DFT results

With PBEsol, we obtain for Be$_2$MgN$_2$ [P$\bar{3}$m1, no. 164] an E$_f$ of -1.14 eV/atom.
With r²SCAN+U, we obtain for calcite-type BFeO$_3$ [R$\bar{3}$c, no. 167] an E$_f$ of -2.19 eV/atom.
Calculations on MnZn2 [P6/mmm] with r2SCAN yield an E$_f$ of -0.11 eV/atom.
Measurements on GaPO4 (trigonal, P3121) find a formation enthalpy of -1413 kJ/mol. Calculations on GaPO4 [P21] with r2SCAN yield an E$_f$ of -2.10 eV/atom.
Calculations on IrO$_7$V$_2$ [C2, no. 5] with r²SCAN+rVV10 yield an E$_f$ of -1.82 eV/atom.
With r2SCAN, we obtain for Lu$_2$O$_6$Ru [P$\bar{1}$, no. 2] an E$_f$ of -2.57 eV/atom.
Calculations on YNi2Au3 [Pca21] with r2SCAN yield an E$_f$ of -0.44 eV/atom.
Calculations on BLa$_2$N$_3$Zn$_2$ [Pc, no. 7] with r2SCAN yield an E$_f$ of -1.13 eV/atom.
With r2SCAN, we obtain for BNi$_4$Si$_3$ [Pm, no. 6] an E$_f$ of -0.32 eV/atom.
Calculations on Cu2TiO3(SeO3) [P-1] with r²SCAN+rVV10 yield an E$_f$ of -1.49 eV/atom.
Calculations on Zn3Ge3N4 [P1] with r2SCAN yield an E$_f$ of -0.21 eV/atom.
With r2SCAN, we obtain for Au$_2$FePd [P4/mmm, no. 123] an E$_f$ of -0.02 eV/atom.
Calculations on SbTe$_4$Ti [P2$_1$/m, no. 11] with r²SCAN+rVV10 yield an E$_f$ of -0.42 eV/atom.
With r2SCAN, we obtain for ordered MnGe$_{0.5}$Si$_{0.5}$ [P2$_1$, no. 4] an E$_f$ of -0.17 eV/atom.
With r2SCAN, we obtain for Cu$_2$O$_5$V [Pnnm, no. 58] an E$_f$ of -1.44 eV/atom.
Calculations on MnCoB [Pnma] with PBEsol yield an E$_f$ of -0.36 eV/atom.
Calculations on CN$_2$Zn [R3m, no. 160] with r²SCAN+rVV10 yield an E$_f$ of -0.11 eV/atom.
With r2SCAN, we obtain for C$_5$Ni$_3$Sr$_4$ [C2/m, no. 12] (non-spin-polarized) an E$_f$ of -0.16 eV/atom.
With r²SCAN+rVV10, we obtain for NbNi2As3 [P-3m1] an E$_f$ of -0.49 eV/atom.
Calculations on HfNbNi$_2$ [P4/nmm, no. 129] with r2SCAN yield an E$_f$ of -0.28 eV/atom.
With r2SCAN, we obtain for Ba3Y2P4 [R32] an E$_f$ of -1.43 eV/atom.
Calculations on Al$_3$CuO$_6$ [Cm, no. 8] with r2SCAN yield an E$_f$ of -2.57 eV/atom.
With r2SCAN, we obtain for In$_3$O$_5$ [P$\bar{1}$, no. 2] an E$_f$ of -1.65 eV/atom.
With r²SCAN+U, we obtain for Ti2SnRu3O12 [I41md] an E$_f$ of -2.03 eV/atom.